[ωB97M-V//ωB97X-D3(BJ)] Ta(CH3O)5 + Si2H6 → Ta(CH3O)4(SiH3) + SiH3OCH3 (silylation, gas phase): Eckart-barrier tunneling enhancement factor at the highest saddle point at 100 °C = 1, Eckart-barrier tunneling enhancement factor at the highest saddle point at 200 °C = 1, Eckart-barrier tunneling enhancement factor at the highest saddle point at 300 °C = 1, Eckart-barrier tunneling enhancement factor at the highest saddle point at 400 °C = 1
[ωB97M-V//ωB97X-D3(BJ) (ωB97X-V for some structures)] addition reaction MoOCl3 + Si2H6 → Mo(SiH3O)(SiH3)Cl3 in the gas phase: Eckart-barrier tunneling enhancement factor at the highest saddle point at 100 °C = 1.1, Eckart-barrier tunneling enhancement factor at the highest saddle point at 200 °C = 1, Eckart-barrier tunneling enhancement factor at the highest saddle point at 300 °C = 1, Eckart-barrier tunneling enhancement factor at the highest saddle point at 400 °C = 1
[ωB97M-V//ωB97X-D3(BJ)] the gas-phase oxidative addition CuI + H2O → CuH(OH)I: Eckart tunnelling correction κ (triplet path, highest transition state, 100 °C) = 2.7, Eckart tunnelling correction κ (triplet path, highest transition state, 200 °C) = 1.8, Eckart tunnelling correction κ (triplet path, highest transition state, 300 °C) = 1.5, Eckart tunnelling correction κ (triplet path, highest transition state, 400 °C) = 1.3
[ωB97M-V//ωB97X-D3(BJ)] the gas-phase abstraction ZrF4 + SiCl3 → ZrF3 + SiCl3F: Eckart-barrier tunneling enhancement factor at the highest saddle point at 100 °C = 1, Eckart-barrier tunneling enhancement factor at the highest saddle point at 200 °C = 1, Eckart-barrier tunneling enhancement factor at the highest saddle point at 300 °C = 1, Eckart-barrier tunneling enhancement factor at the highest saddle point at 400 °C = 1
[ωB97M-V//ωB97X-D3(BJ)] homogeneous gas reaction SiH2I2 + GeH2 → GeH3SiHI2 (bond insertion): Eckart-barrier tunneling enhancement factor at the highest saddle point at 100 °C = 1, Eckart-barrier tunneling enhancement factor at the highest saddle point at 200 °C = 1, Eckart-barrier tunneling enhancement factor at the highest saddle point at 300 °C = 1, Eckart-barrier tunneling enhancement factor at the highest saddle point at 400 °C = 1
[ωB97M-V//ωB97X-D3(BJ) (ωB97X-V for some structures)] gas-phase protolysis Ni(dmap)2 + CH3OH → Ni(CH3O)(dmap) + Hdmap, Hdmap: 1-dimethylamino-2-propanol, dmap: 1-dimethylamino-2-propoxide: Eckart tunnelling correction κ (triplet path, highest transition state, 100 °C) = 1, Eckart tunnelling correction κ (triplet path, highest transition state, 200 °C) = 1, Eckart tunnelling correction κ (triplet path, highest transition state, 300 °C) = 1, Eckart tunnelling correction κ (triplet path, highest transition state, 400 °C) = 1